DFT results

C<sub>12</sub>H<sub>14</sub>CuN<sub>4</sub>O<sub>4</sub> (P2<sub>1</sub>) by r2SCAN+rVV10 → first-order pressure coefficient of the electronic gap -53.0 meV/GPa, theoretical change in band gap per unit volumetric strain 0.57 eV, theoretical direct-gap volume deformation potential a<sub>V</sub> 2.15 eV, bulk modulus 10.7 GPa
MoTaTiO<sub>6</sub> (P-31c) by r2SCAN+U → Ti–O nearest-neighbor distance 1.96 angstrom, Ta–O nearest-neighbor distance 1.98 angstrom, Mo–O nearest-neighbor distance 2.16 angstrom